DFT results

gas-phase DEA reaction IrS3 + e⁻ → IrS2 + S⁻ | B2GP-PLYP-D3(BJ)//ωB97X-D3(BJ) (remark: not checked against measurements) | thermochemical threshold Eth(0 K) 1.87 eV
freestanding (010)-oriented monoclinic HfO2 (P21/c) thin film with a thickness of 6 cation layers, with 1 NH3 taken up on each face per 26 Å² cell | r2SCAN on r2SCAN+rVV10 geometries (remark: not checked against measurements; sensitive to the arrangement of H) | unsigned vacuum potential jump ΔV_vac between opposite faces 0.01 eV
an isolated pair of neutral Mn and Lu atoms, lowest electronic state found, relative to the separate atoms | scalar-relativistic PBE0 (remark: not checked against measurements) | interatomic potential at 0.3 Å 9787.1 eV | interatomic potential at 0.35 Å 6497.0 eV | interatomic potential at 0.4 Å 4393.7 eV | interatomic potential at 0.45 Å 3038.8 eV | interatomic potential at 0.5 Å 2158.5 eV | interatomic potential at 0.6 Å 1157.9 eV
O-covered Mo(110) (0.50 ML, threefold sites, 2×1), C atom (bonded to 3 H and C; one of 2 alike) of intact adsorbed AlMe2(OiPr), coverage 0.89 per nm² | r2SCAN+rVV10 (remark: at best metastable, as a reacted form is lower) | C-H bond distance 1.09 Å | bond length d(C-C) 1.51 Å | z − z(top heavy atom of the adsorbate-free surface) 2.3 Å
amorphous In-Zn oxide (In:Zn = 1:1), O atom (bonded to 3 In and 1 Zn; 2.80 Å from the defect) at an O vacancy (charge +2; the missing O was bonded to 2 In and 1 Zn; nearest metals In at 2.0 Å, In at 2.1 Å, Zn at 2.8 Å, Zn at 3.3 Å and Zn at 3.5 Å) | r2SCAN (remark: not checked against measurements; a learned potential made the glass; without the cell's charged background, about 0.2 eV higher per unit of positive charge; with the core hole its sign may differ) | initial-state chemical shift of the O 1s binding energy from its mean in the defect-free film 0.46 eV | initial-state contribution to the O 1s binding energy shift, referenced to the same atom with no defect present 0.44 eV
the reaction CH2CH* → CH2* + CH* on Al/Sc-terminated Al3Sc(111) | rev-vdW-DF2 | carbon–carbon distance in the transition structure (bond being broken) 2.20 Å | modulus of the imaginary harmonic frequency of the transition structure on a rigid slab 479 cm^-1 | net Bader charge of the adsorbate at the transition state -2.51 e | ZPE correction to the forward barrier -0.08 eV
gaseous TiCpMe⁻, quartet, anion of: (cyclopentadienyl)(methyl)titanium | PBE0-D3(BJ)//ωB97X-D3(BJ) (remark: the doublet is spin-contaminated, so the true gap may differ much; a ground state's spin is unsure; more diffuse functions might bind the anion more) | ΔEel(quartet → doublet) 0.18 eV
layer of adsorbed CO on aluminum-terminated Al3Ta (110), 1.4 nm² cell | rev-vdW-DF2 (remark: at best metastable in rev-vdW-DF2) | eΦ at an adsorbate coverage of 13.6 per nm² 5.01 eV | average Bader charge per adsorbate at a coverage of 13.6 nm⁻² -0.82 e
asymmetric 52.2° grain boundary (5 -11 3)/(-5 -9 7) (Σ31) in fcc Al | r2SCAN | maximum interstitial hole radius, hole centre to nearest atom centre 2.25 Å
aqueous cleavage of the Si-H bond of Si(SiH3)(NH2)(OH)-H (a cluster model of silicon with nitrogen) by F⁻, 3 further explicit waters, etchant at 1 mol/L, associative path | ωB97M-V/C-PCM//B3LYP-D4 (remark: this method missed its lab check) | ΔG(separated reactants → reactant complex) at 25 °C 26.7 kJ mol⁻¹ | ΔG of TS1 for Si-F bond formation at 25 °C with respect to the separate reactants 67.2 kJ mol⁻¹ | ΔG(INT1, adduct) at 25 °C relative to separated reactants 29.8 kJ mol⁻¹ | ΔG of TS2 vs. separated reactants (H transfer, 25 °C) 62.1 kJ mol⁻¹ | ΔG(IM2) relative to isolated reactants (adduct, T = 25 °C) 26.3 kJ mol⁻¹ | ΔG(isolated reactants → TS3) at 25 °C with the Si-O bond forming in TS3 60.6 kJ mol⁻¹
gas-phase dissociative ionization e⁻ + TeCl(SMe) → TeCl + SMe⁺ + 2 e⁻ | ωB97M-V//ωB97X-D3(BJ) (remark: not checked against measurements) | thermochemical threshold Eth(0 K) 11.35 eV
amorphous In-Ga-Zn-O (In:Ga:Zn = 10:1:1), O atom (neighbours Ga at 1.89 Å (which has 5 O), In at 2.16 Å (6 O), In at 2.26 Å (6 O), In at 2.33 Å (6 O)), defect-free, quenched sample 3, 1 eV broadening, energy scale calibrated to ZnO's measured peak | r2SCAN with half a core hole (remark: such values missed their lab check; a learned potential made the glass) | oxygen K-edge photoabsorption onset (defined by σ reaching 0.25 Mb) 531.65 eV | O K-edge XAS intensity-weighted average energy (IWAE, 528–548 eV) 538.87 eV | oxygen K-edge absorption peak energy (1st of 4 peaks) 535.4 eV | O K-edge NEXAFS peak energy (2nd peak out of 4) 538.4 eV | O K-edge absorption peak energy (3rd of 4 peaks) 540.7 eV | photon energy of the 4th of 4 absorption maxima at the oxygen K edge 546.2 eV
perovskite CaTiO3 with 3 Sn for Ti in 8 formula units, one quasi-random cell, stress-free, space group P1, pseudocubic axes a ≤ b ≤ c | r2SCAN+rVV10 (remark: this method missed its lab check; the cell is polar, so this may be a frozen ferroelectric's response) | ω_soft (E ∥ a) 74 cm^-1 | frequency of the soft mode polarized along b 74 cm^-1 | soft-mode frequency (E ∥ c) 231 cm^-1 | soft-mode fraction of the ionic dielectric constant along a 0.11 | ratio of the soft-mode dielectric strength to the ionic permittivity along b 0.69 | fraction of the c-axis ionic permittivity due to the soft mode 0.14
gas-phase reaction AlH(CH3)2 + N2H4 → AlH(NH2NH)(CH3) + CH4 | transition-state theory with Eckart tunneling on CCSD(T)//ωB97X-D3(BJ) (remark: the same calculation in ωB97M-V missed its lab check on rates) | log₁₀ of the rate coefficient in cm³ molecule⁻¹ s⁻¹ at 100 °C in the high-pressure limit -17.0 | log₁₀ of the rate coefficient in cm³ molecule⁻¹ s⁻¹ at 200 °C in the high-pressure limit -16.5 | log₁₀ of the rate coefficient in cm³ molecule⁻¹ s⁻¹ at 300 °C in the high-pressure limit -16.0 | log₁₀ of the rate coefficient in cm³ molecule⁻¹ s⁻¹ at 400 °C in the high-pressure limit -15.7
S in place of one Ir atom 0.6 Å below the Si-terminated IrSi(011) surface, axes b < a < c, S relaxes off the site | BEEF-vdW on rescaled rev-vdW-DF2 geometries (remark: the same calculation in rev-vdW-DF2 missed its lab check on pure metals) | substitution energy of S for Ir (S referenced to gas-phase H2S minus H2, Ir to solid Ir) 0.46 eV
free-standing (010) slab of antipolar orthorhombic (Pbca) ZrO2 with 6 cation layers, indexed on a 10.1 × 5.3 × 5.1 Å cell, with 2 × (O replaced by NH) on each face per 51 Å² cell | LDA on r2SCAN+rVV10 geometries (remark: not checked against measurements; sensitive to the arrangement of H) | unsigned vacuum potential jump ΔV_vac between opposite faces 0.00 eV
methylated amorphous SiO2 (a model of SiOCH), with 2.8 Si-CH3 and 1.4 OH per nm², reaction O-H* + Hf(NO3)4 → O-Hf(NO3)3* + HNO3, 1.45 nm² cell | r2SCAN+rVV10 (remark: one patch of a glass that a learned potential made; the saddle covers only an earlier part of the step; the slab may have a lower form) | ZPE correction to ETS (reference: separated reactants) 0.04 eV
amorphous InGaZnO4 (cooled at 270 K/ps), O atom (bonded to 1 Ga and 3 Zn; 3.58 Å from the defect) at interstitial H (charge +1; as a hydroxyl; nearest metals Zn at 2.6 Å, Ga at 2.7 Å, In at 2.7 Å, Zn at 2.7 Å and Zn at 2.8 Å) | r2SCAN (remark: not checked against measurements; a learned potential made the glass; without the cell's charged background, about 0.2 eV higher per unit of positive charge; with the core hole its sign may differ) | initial-state chemical shift of the O 1s binding energy from its mean in the defect-free film 0.28 eV | initial-state contribution to the O 1s binding energy shift, referenced to the same atom with no defect present 0.17 eV
amorphous In-Ga-Zn-O (In:Ga:Zn = 1:1:4), O atom (bonded to 4 Zn at 1.98 to 2.14 Å), defect-free, quenched sample 3 | HSE06 on r2SCAN geometries (remark: such values missed their lab check; a learned potential made the glass) | ¹⁷O QCC (C_Q) -3.65 MHz
amorphous In-Ga-Zn oxide (In:Ga:Zn = 4:2:3), O atom (bonded to 2 In and 1 Ga; 3.65 Å from the defect) at interstitial H (charge -1; as a hydroxyl; nearest metals Ga at 2.2 Å, Zn at 2.2 Å, Ga at 2.5 Å, Zn at 2.6 Å and In at 3.1 Å) | LAK on r2SCAN geometries (remark: such values missed their lab check; a learned potential made the glass; metals trap two of the electrons, and in HSE06 such forms are almost never as stable as charge +1; includes a lasting rearrangement of the glass) | ¹⁷O QCC (C_Q) 3.31 MHz
C (Fd-3m, #227), boron-vacancy complex, in its lowest form at each charge | r2SCAN | relaxation volume in charge state -1 with the Fermi level at the valence band maximum 1.2 Å³ | relaxation volume (charge state -1, electron reservoir at the CBM) 0.4 Å³ | sensitivity of the defect formation energy to biaxial tensile strain in the (001) plane, charge state -1, electron chemical potential at the VBM -62 meV/% | dE_f/dε for uniaxial stress ∥ [110] (ε > 0 in tension, q = -1, EF = E_VBM, min. over orientations) -89 meV/% | max. dE_f/dε over orientations (uniaxial stress ∥ [110], tensile ε > 0, q = -1, EF = E_VBM) 28 meV/%
NH2/NH-terminated amorphous Si3N4 (4.3 NH2/nm², 4.3 NH/nm²), reaction N-H* + Ru(EtCp)(NC4H4) → N-Ru(EtCp)* + pyrrole (Ru(EtCp)(NC4H4) = (ethylcyclopentadienyl)(pyrrolyl)ruthenium), 1.16 nm² cell | rev-vdW-DF2//r2SCAN+rVV10 (remark: not checked against measurements; its edge-sharing tetrahedra may be unusually reactive; one patch of a glass that a learned potential made; the slab has a lower form) | reaction energy from the separated reactants to the adsorbed products 0.22 eV | energy of the separated products relative to the separated reactants 1.41 eV | energy cost of desorbing the volatile by-product 1.19 eV
pair of neutral Na and Ga atoms in vacuum, lowest electronic state found, head-on collision, by centre-of-mass energy | scalar-relativistic PBE0 (remark: not checked against measurements) | distance of closest approach r0 at E = 1000 eV 0.438 Å | distance of closest approach r0 at E = 3000 eV 0.2886 Å
gas-phase ion-pair dissociation e⁻ + AlOF2 → AlF2⁺ + O⁻ + e⁻ | B2GP-PLYP-D3(BJ)//ωB97X-D3(BJ) (remark: not checked against measurements) | thermochemical threshold Eth(0 K) 11.78 eV